Pu₂PaRb₂S₆ (#12) was studied in r²SCAN+rVV10, where its mean Bader effective charge QB of Rb equals 0.82 e, its mean Bader effective charge QB of Pa equals 2.24 e, its mean Bader effective charge QB of Pu equals 1.82 e and its mean Bader effective charge QB of S equals -1.26 e.

Within r2SCAN meta-GGA, NbTi (#11) is found to have a mean Bader effective charge QB of Ti of 0.71 e and a mean Bader effective charge QB of Nb of -0.71 e.

RhLi₃H₄ (#63) was studied in r2SCAN meta-GGA, where its mean Bader effective charge QB of Li equals 0.88 e, its mean Bader effective charge QB of Rh equals -0.54 e and its mean Bader effective charge QB of H equals -0.52 e.

ZnC₈O₄F₄·4H₂O (#2) was studied in r²SCAN+rVV10, where its mean Bader effective charge QB of Zn equals 1.44 e, its mean Bader effective charge QB of H equals 0.63 e, its mean Bader effective charge QB of C equals 0.77 e, its mean Bader effective charge QB of O equals -1.25 e and its mean Bader effective charge QB of F equals -0.68 e.

BiPt₉Mn₂ (#123) was studied in r2SCAN meta-GGA, where its mean Bader effective charge QB of Mn equals 1.13 e, its mean Bader effective charge QB of Pt equals -0.37 e and its mean Bader effective charge QB of Bi equals 1.04 e.

Within r²SCAN+rVV10, Tl6TaCl12 (R-3) is found to have a mean Bader effective charge QB of Tl of 0.79 e, a mean Bader effective charge QB of Ta of 2.58 e and a mean Bader effective charge QB of Cl of -0.61 e.

HgMgCaF₆ (#102) was studied in r2SCAN meta-GGA, where its mean Bader effective charge QB of Ca equals 1.69 e, its mean Bader effective charge QB of Mg equals 1.80 e, its mean Bader effective charge QB of Hg equals 1.35 e and its mean Bader effective charge QB of F equals -0.81 e.

Within r2SCAN meta-GGA, Zn₂Au₂MgCa (#164) is found to have a mean Bader effective charge QB of Ca of 1.45 e, a mean Bader effective charge QB of Mg of 1.59 e, a mean Bader effective charge QB of Au of -1.52 e and a mean Bader effective charge QB of Zn of 0.00 e.

MoTl₂NaF₆ (#225) was studied in r²SCAN+U, where its mean Bader effective charge QB of Na equals 0.91 e, its mean Bader effective charge QB of Tl equals 0.89 e, its mean Bader effective charge QB of Mo equals 2.14 e and its mean Bader effective charge QB of F equals -0.80 e.

CrI₂Br (#12) was studied in r²SCAN+U+rVV10, where its mean Bader effective charge QB of Cr equals 1.32 e, its mean Bader effective charge QB of I equals -0.39 e and its mean Bader effective charge QB of Br equals -0.54 e.

Within r²SCAN+U, K2TlNpCl6 (P21/c) is found to have a mean Bader effective charge QB of K of 0.88 e, a mean Bader effective charge QB of Tl of 0.76 e, a mean Bader effective charge QB of Np of 2.10 e and a mean Bader effective charge QB of Cl of -0.77 e.

Cs8ZrMo6O24 (C2/m) was studied in r2SCAN meta-GGA, where its mean Bader effective charge QB of Cs equals 0.90 e, its mean Bader effective charge QB of Zr equals 2.76 e, its mean Bader effective charge QB of Mo equals 2.68 e and its mean Bader effective charge QB of O equals -1.08 e.

Ga₂Se₂S (#9) was studied in r2SCAN meta-GGA, where its mean Bader effective charge QB of Ga equals 1.16 e, its mean Bader effective charge QB of Se equals -0.71 e and its mean Bader effective charge QB of S equals -0.90 e.

NaN3 (R-3m) was studied in r2SCAN meta-GGA, where its mean Bader effective charge QB of Na equals 0.89 e and its mean Bader effective charge QB of N equals -0.30 e.

Cu₂BaTe₂ (#139) was studied in r²SCAN+rVV10, where its mean Bader effective charge QB of Ba equals 1.36 e, its mean Bader effective charge QB of Cu equals 0.23 e and its mean Bader effective charge QB of Te equals -0.91 e.

RuLiRb₂Br₆ (#12) was studied in r²SCAN+rVV10, where its mean Bader effective charge QB of Rb equals 0.87 e, its mean Bader effective charge QB of Li equals 0.90 e, its mean Bader effective charge QB of Ru equals 0.92 e and its mean Bader effective charge QB of Br equals -0.59 e.

Within r2SCAN meta-GGA, CaMg2Au4 (Immm) is found to have a mean Bader effective charge QB of Ca of 1.45 e, a mean Bader effective charge QB of Mg of 1.60 e and a mean Bader effective charge QB of Au of -1.16 e.

Within r2SCAN meta-GGA, AlIrRuFe (#216) is found to have a mean Bader effective charge QB of Fe of 0.76 e, a mean Bader effective charge QB of Ru of -0.99 e, a mean Bader effective charge QB of Ir of -1.91 e and a mean Bader effective charge QB of Al of 2.14 e.

Within r2SCAN meta-GGA, ZnRh₃Mo₂ (#123) is found to have a mean Bader effective charge QB of Mo of 0.75 e, a mean Bader effective charge QB of Rh of -0.62 e and a mean Bader effective charge QB of Zn of 0.36 e.

Within r2SCAN meta-GGA, Rh₃YGe₂ (#194) is found to have a mean Bader effective charge QB of Y of 1.79 e, a mean Bader effective charge QB of Rh of -0.71 e and a mean Bader effective charge QB of Ge of 0.17 e.

InCo₂Tb (#51) was studied in r2SCAN meta-GGA, where its mean Bader effective charge QB of Tb equals 1.42 e, its mean Bader effective charge QB of Co equals -0.39 e and its mean Bader effective charge QB of In equals -0.63 e.

Within r2SCAN meta-GGA, GaRuSc₂ (#123) is found to have a mean Bader effective charge QB of Sc of 1.48 e, a mean Bader effective charge QB of Ru of -1.78 e and a mean Bader effective charge QB of Ga of -1.19 e.

Y₆AsN₂S₂ (#12) was studied in r2SCAN meta-GGA, where its mean Bader effective charge QB of Y equals 1.55 e, its mean Bader effective charge QB of As equals -1.94 e, its mean Bader effective charge QB of N equals -2.07 e and its mean Bader effective charge QB of S equals -1.62 e.

GaBa₂GeAs (#59) was studied in r²SCAN+rVV10, where its mean Bader effective charge QB of Ba equals 1.29 e, its mean Bader effective charge QB of Ga equals 0.01 e, its mean Bader effective charge QB of Ge equals -1.10 e and its mean Bader effective charge QB of As equals -1.49 e.

Within r2SCAN meta-GGA, Hg₃NaCs₄F₁₂ (#229) is found to have a mean Bader effective charge QB of Cs of 0.92 e, a mean Bader effective charge QB of Na of 0.91 e, a mean Bader effective charge QB of Hg of 1.39 e and a mean Bader effective charge QB of F of -0.73 e.

GaRuZr (#189) was studied in r2SCAN meta-GGA, where its mean Bader effective charge QB of Zr equals 1.54 e, its mean Bader effective charge QB of Ru equals -1.40 e and its mean Bader effective charge QB of Ga equals -0.14 e.

Within r2SCAN meta-GGA, Ru₄Nb₃Zr (#47) is found to have a mean Bader effective charge QB of Zr of 1.55 e, a mean Bader effective charge QB of Nb of 1.13 e and a mean Bader effective charge QB of Ru of -1.23 e.

Within r2SCAN meta-GGA, Y2Cu3Au (Imm2) is found to have a mean Bader effective charge QB of Y of 1.75 e, a mean Bader effective charge QB of Cu of -0.72 e and a mean Bader effective charge QB of Au of -1.36 e.

Within r2SCAN meta-GGA, YZrIn2 (Cmmm) is found to have a mean Bader effective charge QB of Y of 1.30 e, a mean Bader effective charge QB of Zr of 0.85 e and a mean Bader effective charge QB of In of -1.08 e.

TiNb3O2Cl7 (C2/c) was studied in r²SCAN+U, where its mean Bader effective charge QB of Ti equals 1.99 e, its mean Bader effective charge QB of Nb equals 1.60 e, its mean Bader effective charge QB of O equals -1.21 e and its mean Bader effective charge QB of Cl equals -0.62 e.

Ac₂CaB₁₀O₁₉ (#5) was studied in r2SCAN meta-GGA, where its mean Bader effective charge QB of Ca equals 1.67 e, its mean Bader effective charge QB of Ac equals 2.41 e, its mean Bader effective charge QB of B equals 2.43 e and its mean Bader effective charge QB of O equals -1.62 e.

WGaAcO₆ (#149) was studied in r2SCAN meta-GGA, where its mean Bader effective charge QB of Ga equals 2.03 e, its mean Bader effective charge QB of Ac equals 2.44 e, its mean Bader effective charge QB of W equals 3.16 e and its mean Bader effective charge QB of O equals -1.27 e.